Cs4ZnCl6 [Im-3m], uniaxial strain ε = -1.5% along [001] by DFT (PBEsol) => calculated density 3.070 g/cm3, average distance from each atom to its closest neighbor 2.818 Å, distance from cesium to the closest atom in its first coordination shell 3.374 Å, maximum distance from Cs to its first-shell neighbors 3.407 Å, average strain perpendicular to the loading direction 0.456 %
HfPtS2Se2 [P3m1] by rev-vdW-DF2 => calculated density 7.565 g/cm3, average distance from each atom to its closest neighbor 2.521 Å, a-axis lattice constant 3.659 Å, unit-cell parameter c 11.28 Å, ⟨d⟩ from the Hf site to its 6 NNs 2.607 Å
Ga4Al2P3As3 [P3m1] by r2SCAN+D3(BJ) => effective mass of electrons 0.15 m_0
Pt3S2Se4 [C2/m], C2/m ordering, 44% unlike pairs by optB88-vdW (remark: doubtful) => electronic DOS in a window of about ±0.2 eV centered on the Fermi energy 0.162 states/eV per atom
InAlPSb [Pmm2], on the lattice of GaAlPSb by DFT (PBE) => lowest q = 0 optical phonon frequency ν_opt (minus sign if imaginary) 44.26 cm⁻¹
Pb4C3Ge [P-43m], uniaxial strain ε = +1.5% along [110] by DFT (PBE) => electronic DOS in a window of about ±0.2 eV centered on the Fermi energy 0.206 states/eV per atom, energy relative to the unstrained structure 1.294 meV per atom, axial stress under uniaxial loading (tensile positive) 1.299 GPa
Bi5SbSe6 [P3m1] by SevenNet-0+D3(BJ) (machine-learned potential) => VRH shear modulus G 12.55 GPa, E_VRH 34.25 GPa, c11 64.32 GPa, c12 32.22 GPa, c13 35.15 GPa, c33 47.89 GPa
MoSiC2 [P63mc], +2% uniaxial strain along [0001], other dimensions held by DFT (PBEsol) => calculated band gap 0.00 eV